First-principles data

hybrid DFT (HSE06) run on monoclinic zirconia, point defect Cr_Zr finished: nearest-neighbour Cr–O distance, charge state +2 = 1.61 Å, displacement of Cr from the lattice site in charge state +2 = 0.27 Å, nearest-neighbour Cr–O distance, charge state +1 = 1.61 Å, displacement of Cr from the lattice site in charge state +1 = 0.29 Å, nearest-neighbour Cr–O distance, charge state 0 = 1.80 Å, displacement of Cr from the lattice site in charge state 0 = 0.29 Å
DFT (r2SCAN) run on ferroelectric LiNbO3 (R3c), Cr on Li's site finished: nearest-neighbour Cr–O distance, charge state +2 = 1.98 Å, displacement of Cr from the lattice site in charge state +2 = 0.18 Å
hybrid DFT (HSE06) run on normal spinel magnesium aluminate, point defect Cr_Mg finished: nearest-neighbour Cr–O distance, charge state +3 = 1.69 Å, displacement of Cr from the lattice site in charge state +3 = 0.01 Å, nearest-neighbour Cr–O distance, charge state +2 = 1.77 Å, displacement of Cr from the lattice site in charge state +2 = 0.00 Å, nearest-neighbour Cr–O distance, charge state +1 = 1.87 Å, displacement of Cr from the lattice site in charge state +1 = 0.03 Å
DFT (r2SCAN) run on rutile SnO2 (P42/mnm), Cr on Sn's site (remark: this charge state isn't settled) finished: nearest-neighbour Cr–O distance, charge state 0 = 1.93 Å, displacement of Cr from the lattice site in charge state 0 = 0.00 Å
DFT (r2SCAN) run on indium gallium zinc oxide (#160), point defect Cr_Ga finished: nearest-neighbour Cr–O distance, charge state +3 = 1.72 Å, displacement of Cr from the lattice site in charge state +3 = 0.04 Å, nearest-neighbour Cr–O distance, charge state +2 = 1.72 Å, displacement of Cr from the lattice site in charge state +2 = 0.05 Å, nearest-neighbour Cr–O distance, charge state +1 = 1.81 Å, displacement of Cr from the lattice site in charge state +1 = 0.02 Å
DFT (r2SCAN) run on hafnium oxide (#137), point defect Cr_i (remark: this charge state isn't settled) finished: nearest-neighbour Cr–O distance, charge state +6 = 1.75 Å, nearest-neighbour Cr–O distance, charge state +5 = 1.79 Å, nearest-neighbour Cr–O distance, charge state +4 = 1.80 Å, nearest-neighbour Cr–O distance, charge state +3 = 1.93 Å, nearest-neighbour Cr–O distance, charge state +1 = 2.02 Å, nearest-neighbour Cr–O distance, charge state 0 = 2.03 Å
hybrid DFT (HSE06) run on cuprous oxide (#224), point defect Cr_i (remark: the guest may have taken a host atom's site) finished: nearest-neighbour Cr–O distance, charge state +2 = 1.91 Å, nearest-neighbour Cr–O distance, charge state +1 = 1.93 Å
DD-RSH-CAM run on α-SnO (P4/nmm), interstitial Cr finished: nearest-neighbour Cr–O distance, charge state +1 = 1.95 Å, nearest-neighbour Cr–O distance, charge state 0 = 1.96 Å
DD-RSH-CAM run on PZT 50/50 (#160), point defect Cr_Zr finished: nearest-neighbour Cr–O distance, charge state -1 = 1.95 Å, displacement of Cr from the lattice site in charge state -1 = 0.20 Å
DFT (r2SCAN) run on tetragonal BaTiO3 (P4mm), Cr on Ba's site (remark: the perfect host is probably unstable at 0 K) finished: nearest-neighbour Cr–O distance, charge state 0 = 2.00 Å, displacement of Cr from the lattice site in charge state 0 = 1.25 Å
DD-RSH-CAM run on B-Ta2O5 (C2/c), Cr on Ta's site finished: nearest-neighbour Cr–O distance, charge state -2 = 1.90 Å, displacement of Cr from the lattice site in charge state -2 = 0.13 Å
hybrid DFT (HSE06) run on rutile GeO2 (P42/mnm), Cr on Ge's site (remark: this charge state isn't settled) finished: nearest-neighbour Cr–O distance, charge state +1 = 1.84 Å, displacement of Cr from the lattice site in charge state +1 = 0.00 Å, nearest-neighbour Cr–O distance, charge state 0 = 1.89 Å, displacement of Cr from the lattice site in charge state 0 = 0.00 Å, nearest-neighbour Cr–O distance, charge state -1 = 1.95 Å, displacement of Cr from the lattice site in charge state -1 = 0.00 Å
DFT (r2SCAN) run on cubic Sc2O3 (Ia-3), interstitial Cr finished: nearest-neighbour Cr–O distance, charge state +5 = 1.78 Å, nearest-neighbour Cr–O distance, charge state +4 = 1.88 Å, nearest-neighbour Cr–O distance, charge state +3 = 1.99 Å, nearest-neighbour Cr–O distance, charge state +2 = 2.04 Å, nearest-neighbour Cr–O distance, charge state +1 = 2.10 Å, nearest-neighbour Cr–O distance, charge state 0 = 2.13 Å
DFT (r2SCAN) run on magnesium oxide (#225), point defect Cr_Mg finished: nearest-neighbour Cr–O distance, charge state 0 = 2.09 Å, displacement of Cr from the lattice site in charge state 0 = 0.00 Å
hybrid DFT (HSE06) run on sinoite (disilicon dinitride oxide), point defect Cr_i finished: nearest-neighbour Cr–O distance, charge state +2 = 2.11 Å, nearest-neighbour Cr–O distance, charge state +1 = 2.25 Å, nearest-neighbour Cr–O distance, charge state -1 = 2.28 Å, nearest-neighbour Cr–N distance, charge state -3 = 2.01 Å